Compound; Method; Remark; Result
InAs0.75Sb0.25/In0.125Al0.875Sb heterojunction (substrate: In0.125Al0.875Sb(110)); HSE06 with spin–orbit coupling; a layer has next to no gap; "barrier height for electrons going from the first layer to the second layer 1.47 eV; barrier height for holes going from the first layer to the second layer -0.00440 eV; computed band gap E_g of the first layer 0.0277 eV; computed band gap E_g of the second layer 1.49 eV"
GaAs0.6875Sb0.3125/In0.125Al0.875As heterojunction (substrate: AlAs0.875Sb0.125(001)); HSE06 with spin–orbit coupling; -; "barrier height for electrons going from the first layer to the second layer 0.207 eV; barrier height for holes going from the first layer to the second layer 0.863 eV; computed band gap E_g of the first layer 0.862 eV; computed band gap E_g of the second layer 1.93 eV"
Al0.1875Ga0.8125N/In0.375Ga0.625N on In0.1Ga0.9N(0001); HSE06 with spin–orbit coupling; -; "barrier height for electrons going from the first layer to the second layer -1.09 eV; computed band gap E_g of the first layer 3.39 eV; computed band gap E_g of the second layer 1.87 eV"
CdTe/MgSe0.0625Te0.9375 heterojunction (substrate: CdTe(110)); HSE06 with spin–orbit coupling; -; "barrier height for electrons going from the first layer to the second layer 0.822 eV; barrier height for holes going from the first layer to the second layer 0.663 eV; computed band gap E_g of the first layer 1.27 eV; computed band gap E_g of the second layer 2.75 eV"
In0.25Ga0.75As0.75Sb0.25/GaAs0.25Sb0.75 heterojunction (substrate: InP(001)); HSE06 with spin–orbit coupling; -; "barrier height for electrons going from the first layer to the second layer 0.445 eV; barrier height for holes going from the first layer to the second layer -0.345 eV; computed band gap E_g of the first layer 0.534 eV; computed band gap E_g of the second layer 0.634 eV"
InAs0.875Sb0.125/In0.5Al0.5As heterojunction (substrate: InAs(001)); HSE06 with spin–orbit coupling; -; "barrier height for electrons going from the first layer to the second layer 0.610 eV; barrier height for holes going from the first layer to the second layer 0.281 eV; computed band gap E_g of the first layer 0.136 eV; computed band gap E_g of the second layer 1.03 eV"
In0.6875Ga0.3125As/In0.625Al0.25Ga0.125As on In0.75Al0.25As(001); HSE06 with spin–orbit coupling; -; "barrier height for electrons going from the first layer to the second layer 0.292 eV; barrier height for holes going from the first layer to the second layer 0.122 eV; computed band gap E_g of the first layer 0.405 eV; computed band gap E_g of the second layer 0.819 eV"
InAs/Al0.875Ga0.125As0.1875Sb0.8125 heterojunction (substrate: InP(001)); HSE06 with spin–orbit coupling; -; "barrier height for electrons going from the first layer to the second layer 1.09 eV; barrier height for holes going from the first layer to the second layer -0.216 eV; computed band gap E_g of the first layer 0.319 eV; computed band gap E_g of the second layer 1.19 eV"
In0.25Al0.75As0.375P0.625/ZnSe heterojunction (substrate: GaAs(110)); HSE06 with spin–orbit coupling; this method failed a lab check: barrier for electrons; barrier height for electrons going from the first layer to the second layer -0.0914 eV
In0.1875Ga0.8125Sb/Al0.8125Ga0.1875Sb heterojunction (substrate: GaSb(001)); HSE06 with spin–orbit coupling; -; "barrier height for electrons going from the first layer to the second layer 0.521 eV; barrier height for holes going from the first layer to the second layer 0.425 eV; computed band gap E_g of the first layer 0.425 eV; computed band gap E_g of the second layer 1.37 eV"
In0.4375Ga0.5625As/AlP on GaAs(001); HSE06 with spin–orbit coupling; -; "barrier height for electrons going from the first layer to the second layer 0.0343 eV; barrier height for holes going from the first layer to the second layer 1.07 eV; computed band gap E_g of the first layer 0.784 eV; computed band gap E_g of the second layer 1.89 eV"
In0.1875Ga0.8125As0.125Sb0.875/In0.25Al0.75As on In0.625Al0.375As(001); HSE06 with spin–orbit coupling; -; "barrier height for electrons going from the first layer to the second layer 0.133 eV; barrier height for holes going from the first layer to the second layer 1.08 eV; computed band gap E_g of the first layer 0.469 eV; computed band gap E_g of the second layer 1.68 eV"
In0.75Ga0.25As0.8125Sb0.1875/AlSb on InAs(001); HSE06 with spin–orbit coupling; -; "barrier height for electrons going from the first layer to the second layer 1.27 eV; barrier height for holes going from the first layer to the second layer -0.0111 eV; computed band gap E_g of the first layer 0.164 eV; computed band gap E_g of the second layer 1.42 eV"
In0.6875Ga0.3125As/In0.1875Al0.8125As0.6875Sb0.3125 heterojunction (substrate: In0.9375Ga0.0625P(001)); HSE06 with spin–orbit coupling; -; "barrier height for electrons going from the first layer to the second layer 1.05 eV; barrier height for holes going from the first layer to the second layer 0.0795 eV; computed band gap E_g of the first layer 0.485 eV; computed band gap E_g of the second layer 1.61 eV"
In0.4375Ga0.5625As/Al0.5Ga0.5As0.6875Sb0.3125 heterojunction (substrate: GaAs(001)); HSE06 with spin–orbit coupling; -; "barrier height for electrons going from the first layer to the second layer 0.657 eV; barrier height for holes going from the first layer to the second layer -0.0852 eV; computed band gap E_g of the first layer 0.784 eV; computed band gap E_g of the second layer 1.36 eV"
ZnSe/MgSe heterojunction (substrate: Zn0.7Cd0.3Se(001)); HSE06 with spin–orbit coupling; -; "barrier height for electrons going from the first layer to the second layer 0.466 eV; barrier height for holes going from the first layer to the second layer 0.927 eV; computed band gap E_g of the first layer 2.15 eV; computed band gap E_g of the second layer 3.54 eV"
Al0.6875Ga0.3125N/Al0.9375Ga0.0625N heterojunction (substrate: Al0.5Ga0.5N(10−10)); HSE06 with spin–orbit coupling; -; "barrier height for electrons going from the first layer to the second layer 0.355 eV; computed band gap E_g of the first layer 4.64 eV; computed band gap E_g of the second layer 5.28 eV"
In0.5Ga0.5As/In0.75Al0.25P heterojunction (substrate: In0.25Al0.75As(001)); HSE06 with spin–orbit coupling; -; "barrier height for electrons going from the first layer to the second layer 0.583 eV; barrier height for holes going from the first layer to the second layer 0.657 eV; computed band gap E_g of the first layer 0.727 eV; computed band gap E_g of the second layer 1.97 eV"
In0.6875Ga0.3125As/In0.25Al0.75As0.875Sb0.125 heterojunction (substrate: InP(001)); HSE06 with spin–orbit coupling; -; "barrier height for electrons going from the first layer to the second layer 0.942 eV; barrier height for holes going from the first layer to the second layer 0.236 eV; computed band gap E_g of the first layer 0.477 eV; computed band gap E_g of the second layer 1.66 eV"
Ge0.875Sn0.125/Si0.875Sn0.125 heterojunction (substrate: Ge(001)); HSE06 with spin–orbit coupling; -; "barrier height for electrons going from the first layer to the second layer -0.403 eV; barrier height for holes going from the first layer to the second layer 0.654 eV"
In0.125Ga0.875As0.8125P0.1875/In0.3125Ga0.6875As0.5625P0.4375 heterojunction (substrate: GaAs(001)); HSE06 with spin–orbit coupling; -; "barrier height for electrons going from the first layer to the second layer 0.00571 eV; barrier height for holes going from the first layer to the second layer 0.0773 eV; computed band gap E_g of the first layer 1.30 eV; computed band gap E_g of the second layer 1.39 eV"
In0.75Al0.1875Ga0.0625As/In0.25Al0.75As0.25Sb0.75 heterojunction (substrate: In0.875Al0.125As(001)); HSE06 with spin–orbit coupling; -; "barrier height for electrons going from the first layer to the second layer 1.11 eV; barrier height for holes going from the first layer to the second layer -0.358 eV; computed band gap E_g of the first layer 0.651 eV; computed band gap E_g of the second layer 1.40 eV"
Si0.28125Ge0.71875/Si0.40625Ge0.59375 heterojunction (substrate: Si0.5Ge0.5(001)); HSE06 with spin–orbit coupling; -; "barrier height for electrons going from the first layer to the second layer -0.0458 eV; barrier height for holes going from the first layer to the second layer 0.131 eV; computed band gap E_g of the first layer 0.870 eV; computed band gap E_g of the second layer 0.955 eV"
Ge0.875Sn0.125/Si0.875Sn0.125 heterojunction (substrate: Si0.375Ge0.625(001)); HSE06 with spin–orbit coupling; -; "barrier height for electrons going from the first layer to the second layer -0.300 eV; barrier height for holes going from the first layer to the second layer 0.809 eV; computed band gap E_g of the second layer 0.830 eV"
CaSnO3/LaScO3 heterojunction (substrate: LaScO3(001)); a dielectric-dependent hybrid with spin–orbit coupling; this method failed a lab check: barrier for electrons; barrier height for electrons going from the first layer to the second layer 2.33 eV
AgNbO3/NaSbO3 heterojunction (substrate: Ba0.5Sr0.5TiO3(001)); a dielectric-dependent hybrid with spin–orbit coupling; this method failed a lab check: barrier for electrons; barrier height for electrons going from the first layer to the second layer -0.716 eV
In0.1875Ga0.8125Sb/In0.0625Al0.9375Sb heterojunction (substrate: GaSb(001)); HSE06 with spin–orbit coupling; -; "barrier height for electrons going from the first layer to the second layer 0.527 eV; barrier height for holes going from the first layer to the second layer 0.450 eV; computed band gap E_g of the first layer 0.425 eV; computed band gap E_g of the second layer 1.40 eV"
Si/Si0.875Sn0.125 heterojunction (substrate: Si0.75Ge0.25(001)); HSE06 with spin–orbit coupling; -; "barrier height for electrons going from the first layer to the second layer 0.124 eV; barrier height for holes going from the first layer to the second layer -0.365 eV; computed band gap E_g of the first layer 0.961 eV; computed band gap E_g of the second layer 0.721 eV"
In0.9375Ga0.0625As/In0.8125Al0.1875As heterojunction (substrate: In0.875Al0.125As(001)); HSE06 with spin–orbit coupling; -; "barrier height for electrons going from the first layer to the second layer 0.250 eV; barrier height for holes going from the first layer to the second layer 0.103 eV; computed band gap E_g of the first layer 0.322 eV; computed band gap E_g of the second layer 0.676 eV"
GaAs0.5625Sb0.4375/InP on In0.0625Ga0.9375As(001); HSE06 with spin–orbit coupling; -; "barrier height for electrons going from the first layer to the second layer -0.286 eV; barrier height for holes going from the first layer to the second layer 0.856 eV; computed band gap E_g of the first layer 0.855 eV; computed band gap E_g of the second layer 1.42 eV"
In0.375Ga0.625As0.8125Sb0.1875/Al0.625Ga0.375As0.5Sb0.5 on InP(001); HSE06 with spin–orbit coupling; -; "barrier height for electrons going from the first layer to the second layer 0.950 eV; barrier height for holes going from the first layer to the second layer 0.103 eV; computed band gap E_g of the first layer 0.505 eV; computed band gap E_g of the second layer 1.56 eV"
Al0.25Ga0.75N/In0.25Ga0.75N heterojunction (substrate: GaN(10−10)); HSE06 with spin–orbit coupling; -; "barrier height for electrons going from the first layer to the second layer -0.823 eV; computed band gap E_g of the first layer 3.62 eV; computed band gap E_g of the second layer 2.43 eV"